formula  symmetry  functional  theoretical G0W0 band gap without excitonic effects [eV]
Sr$_{2}$H$_{3}$Cl  P$\bar{3}$m1  G0W0 from r²SCAN, before the exciton  4.08
magnesium thiogallate  I$\bar{4}$  G0W0 from r²SCAN, before the exciton  4.57